Computed values

When the Co$_{\mathrm{Fe}}$ defect (site 2 of 2) in Ni$_7$Pt$_3$Fe$_4$ (No. 123) (25% Co-doped) is calculated with MVS, the DOS near E$_F$ (about ±0.4 eV) is 0.996 states/eV per atom, the spin polarization near the Fermi level is -68.49 %, the M$_{tot}$ per cell is 17.2 μB and the maximum local spin moment is 3.000 μB.
We ran DFT-PBEsol on the Al$_{\mathrm{Pd}}$ defect in InPd (No. 221) (1-in-16 replacement) and found that its DOS near E$_F$ (about ±0.4 eV) is 0.333 states/eV per atom.
We ran DFT-HSE06 on a (10-10)-oriented surface of 2H delafossite AlCuO$_2$ (9.9 Å slab) and found that its E$_{vac}$ − E$_{CBM}$ is 2.64 eV.
We ran mBEEF on ZrTi3B2 (Cm) and found that its enthalpy of formation is -0.46 eV per atom.
When the Co$_{\mathrm{As}}$ defect (5-fold site) in Ni$_4$Y$_2$GeAs$_3$ (No. 115) (16.7% Co-doped) is calculated with DFT-PBEsol, the DOS near E$_F$ (about ±0.4 eV) is 0.674 states/eV per atom, the spin polarization near the Fermi level is -18.65 %, the M$_{tot}$ per cell is 2.548 μB and the maximum local spin moment is 1.621 μB.
When SnTi$_3$ (No. 221) is calculated with r2SCAN-L, the DOS near E$_F$ (about ±0.4 eV) is 1.463 states/eV per atom.
We ran DFT-r2SCAN on a (100)-oriented surface of MgRb$_2$HF$_3$ (No. 71) (6.1 Å slab) and found that its calculated E$_g$ (direct) is 4.320 eV.
We ran DFT-r2SCAN on a (110)-oriented surface of ZnAuYLa (No. 99) (10.2 Å slab) and found that its work function is 3.18 eV.
When the neutral Cu$_{\mathrm{In}}$ defect (10-fold site) in In$_2$Cu (No. 142) (24-atom host supercell, In-rich regime) is calculated with DFT (LDA) (remark: doubtful: it includes the strain energy of another functional's geometry), the formation energy E$_f$ is 1.19 eV.
We ran PET-OMat-S (machine-learned potential) on the neutral Va$_{\mathrm{Al}}$ defect (2-fold site) in Al$_9$Fe$_2$Ba (No. 191) (24 atoms per supercell, pure elements as reference) and found that its formation energy E$_f$ is 2.48 eV.
When BaSrTi2O6 (R3m) is calculated with rigid-ion Morse (force field) (remark: doubtful), the volume per atom is 12.5 A^3/atom.
We ran DFT (LDA) on SnAu$_2$In$_2$ (No. 164) and found that its DOS near E$_F$ (about ±0.2 eV) is 0.385 states/eV per atom.
We ran MS-B86bl on the neutral Va$_{\mathrm{Sn}}$ defect in a sheet of PtSnO$_4$ (periodic cell with 36 atoms) and found that its E$_{vac}$ − E$_{CBM}$ is 6.93 eV.
We ran DFT (LDA) on the (110) surface of Ba3ZnN2O (P4/mmm) (14.4 Å film) and found that its ionization potential (IP) is 2.70 eV.
When the (11-20) surface of CsKCd2P2 (P-3m1) (8.8 Å film) is calculated with HLE17, the E$_{vac}$ − E$_{CBM}$ is 2.83 eV.
We ran DFT-HSE06 on the neutral Va$_{\mathrm{Cu}}$ defect in Cu$_2$NiIrSc$_4$ (No. 166) (periodic cell with 32 atoms) and found that its DOS near E$_F$ (about ±0.4 eV) is 0.536 states/eV per atom.
We ran HISS on a (110)-oriented surface of half-Heusler PtLuSb (13.7 Å slab) (remark: doubtful: it includes the strain energy of another functional's geometry) and found that its E$_{surf}$ is 1.37 J/m2.
We ran DFT-PBEsol on a (001)-oriented surface of Mn$_4$GeS$_8$ (No. 216) (9.3 Å slab) and found that its DOS near E$_F$ (about ±0.2 eV) is 0.509 states/eV per atom, its spin polarization near the Fermi level is 50.95 % and its maximum local spin moment is 1.381 μB.
When the N$_{\mathrm{C}}$ defect in ordered Sc$_2$CS$_{0.5}$Se$_{0.5}$ (No. 187) (1-in-8 replacement) is calculated with DFT-PBEsol, the substitutional energy is -2.73 eV.
We ran DFT-PBEsol on a (101)-oriented surface of InIr$_2$Nb$_2$ (No. 127) (9.6 Å slab) and found that its work function is 4.09 eV.
We ran DFT-HSE06 on the (11-20) surface of SrZnBiH (P3m1) (9.0 Å film) and found that its calculated band gap is 1.93 eV.
When the neutral Va$_{\mathrm{Au}}$ defect (site 1 of 3) in ordered SrAu$_2$In$_{0.5}$Ga$_{1.5}$ (No. 115) (30 atoms per supercell, pure elements as reference) is calculated with mBEEF (remark: doubtful: it includes the strain energy of another functional's geometry), the formation energy E$_f$ is 1.40 eV.
When a (10-10)-oriented surface of Mn$_2$TiO$_6$ (No. 162) (12.4 Å slab) is calculated with DFT-PBEsol (remark: not the ground state), the magnetic moment per atom is 0.67 μB/atom.
We ran GFN1-xTB (tight binding) on Nb9BiS17 (R3m) (remark: doubtful: it relaxed to a cell whose proportions differ from the given one's by over 8%) and found that its DOS near E$_F$ (about ±0.4 eV) is 0.926 states/eV per atom.